Calculated properties

PBEsol run on cinnabar mercury telluride, substitutional Sc impurity at the Hg site, substituted fraction x = 1/12 (remark: doubtful) finished: substitutional energy = -1.84 eV
PBEsol run on Mg2YPd3 (P4/mmm) finished: density of electronic states g(E) within roughly 0.4 eV on either side of the Fermi level = 0.424 states/eV per atom
MACE-MPA-0 (machine-learned potential) run on RhPt2Zn (10-10) (R-3m), film thickness 7.9 Å finished: surface energy per unit area = 1.69 J/m²
MS-PBEl run on LaY2In6 (10-10) (P6/mmm), film thickness 14.7 Å (remark: doubtful) finished: density of electronic states g(E) within roughly 0.2 eV on either side of the Fermi level = 0.575 states/eV per atom
LDA run on Pd7In3 (C2/m) finished: density of electronic states g(E) within roughly 0.2 eV on either side of the Fermi level = 0.300 states/eV per atom
HSE06 run on AuAgSn2 (P21/m) (remark: doubtful: it includes the strain energy of another functional's geometry) finished: formation enthalpy = 0.00 eV atom⁻¹
PET-OMat-S (machine-learned potential) run on NiPS (Pca21), neutral S-on-P antisite, 24-atom cell, from the pure elements finished: energy of formation = 0.54 eV
HSE06 run on Mg3Hf2 (11-20) (R-3m), film thickness 6.3 Å (remark: doubtful: it includes the strain energy of another functional's geometry) finished: surface energy per unit area = 1.31 J/m²
PET-OMAD-S (machine-learned potential) run on SiGe (P3m1), Sb_Ge (site 1 of 3), on 1 of 12 sublattice sites finished: substitutional energy = 0.84 eV
mBEEF run on SrCaSe2S2 (Pnc2) finished: hole effective mass (harmonic mean over directions) = 0.525 m0, ΔH_mix relative to SrCaSe4 (P4/nbm) and SrCaS4 (P4/nbm) = 13.15 meV atom⁻¹
PBEsol run on Ti5Ru3CoCu3 (P4mm) finished: density of electronic states g(E) within roughly 0.4 eV on either side of the Fermi level = 0.927 states/eV per atom, spin polarization around the Fermi energy = -7.28 %, largest atomic spin magnetic moment = 0.541 μB
HSEsol run on CrRh7 (Fm-3m), v_Cr (q = 0), 32-atom host supercell (remark: doubtful) finished: net spin magnetisation per cell = 6.008 μB